{"formula": "calcium-doped HfO2, antipolar orthorhombic phase (Pbca), 3.12% of cation sites doped, 1.56% of oxygen sites vacant as compensation", "case": "polar-phase (001) in-plane lattice, ε∥ = -2%, this phase in its lowest-energy epitaxial orientation, single quasirandom Hf31CaO63 supercell", "xc": "HSE06 on r²SCAN+rVV10 geometries", "remark": "not checked against measurements", "highest occupied state relative to that of the polar Pca2_1 film (anion alignment) [eV]": -0.13, "conduction band minimum relative to that of the polar Pca21 film (aligned at the anions) [eV]": 0.14}
{"formula": "tetragonal (P42/nmc) Hf0.5Zr0.5O2", "case": "clamped to the polar phase's (001) plane at -3% biaxial strain, in its own lowest orientation, one quasi-random Hf16Zr16O64 cell", "xc": "HSE06 on r²SCAN+rVV10 geometries", "remark": "not checked against measurements", "highest occupied state relative to that of the polar Pca2_1 film (anion alignment) [eV]": -0.12, "conduction band minimum relative to that of the polar Pca21 film (aligned at the anions) [eV]": 0.16}
{"formula": "ZrO2, tetragonal, S.G. P42/nmc, 6.25% of cation sites occupied by Ge", "case": "polar-phase (111) in-plane lattice, ε∥ = +2%, this phase in its lowest-energy epitaxial orientation, single quasirandom Zr30Ge2O64 supercell", "xc": "HSE06 on r²SCAN+rVV10 geometries", "remark": "not checked against measurements; the polar phase is strongly distorted; the tetragonal cell is distorted, and is tetragonal only on average", "highest occupied state relative to that of the polar Pca2_1 film (anion alignment) [eV]": -0.09, "conduction band minimum relative to that of the polar Pca21 film (aligned at the anions) [eV]": 0.21}
{"formula": "polar orthorhombic (Pca21) HfO2", "case": "lattice-matched to the polar phase's (101) plane under -3% biaxial strain, in its own preferred orientation by energy", "xc": "HSE06 on r²SCAN+rVV10 geometries", "remark": "not checked against measurements", "highest occupied state relative to that of the polar Pca2_1 film (anion alignment) [eV]": 0.00, "conduction band minimum relative to that of the polar Pca21 film (aligned at the anions) [eV]": 0.00}
{"formula": "tetragonal (P42/nmc) HfO2 with Sr on 3.12% of the cation sites and compensating vacancies on 1.56% of the O sites", "case": "clamped to the polar phase's (111) plane at +2% biaxial strain, in its own lowest orientation, one quasi-random Hf31SrO63 cell", "xc": "HSE06 on r²SCAN+rVV10 geometries", "remark": "not checked against measurements; the tetragonal cell is distorted, and is tetragonal only on average", "highest occupied state relative to that of the polar Pca2_1 film (anion alignment) [eV]": 0.03, "conduction band minimum relative to that of the polar Pca21 film (aligned at the anions) [eV]": 0.59}
{"formula": "non-polar orthorhombic (Pbcn) Hf0.5Zr0.5O2 with Sc on 6.25% of the cation sites and compensating vacancies on 1.56% of the O sites", "case": "clamped to the polar phase's (001) plane at -2% biaxial strain, in its own lowest orientation, one quasi-random Hf15Zr15Sc2O63 cell", "xc": "HSE06 on r²SCAN+rVV10 geometries", "remark": "not checked against measurements", "highest occupied state relative to that of the polar Pca2_1 film (anion alignment) [eV]": -0.41, "conduction band minimum relative to that of the polar Pca21 film (aligned at the anions) [eV]": -0.09}
{"formula": "Al-doped, O-deficient tetragonal Hf0.5Zr0.5O2 (P42/nmc) with Al on 6.25% of cation sites and compensating vacancies on 1.56% of O sites", "case": "polar-phase (001) in-plane lattice, ε∥ = -1%, this phase in its lowest-energy epitaxial orientation, single quasirandom Hf15Zr15Al2O63 supercell", "xc": "HSE06 on r²SCAN+rVV10 geometries", "remark": "not checked against measurements", "highest occupied state relative to that of the polar Pca2_1 film (anion alignment) [eV]": -0.15, "conduction band minimum relative to that of the polar Pca21 film (aligned at the anions) [eV]": 0.34}
{"formula": "magnesium-doped Hf0.5Zr0.5O2 in the polar Pca2_1 phase, Mg on 3.12% of cation sites with compensating V_O on 1.56% of O sites", "case": "polar-phase (001) in-plane lattice, ε∥ = +2%, this phase in its lowest-energy epitaxial orientation, single quasirandom Zr16Hf15MgO63 supercell", "xc": "HSE06 on r²SCAN+rVV10 geometries", "remark": "not checked against measurements", "highest occupied state relative to that of the polar Pca2_1 film (anion alignment) [eV]": -0.02, "conduction band minimum relative to that of the polar Pca21 film (aligned at the anions) [eV]": 0.05}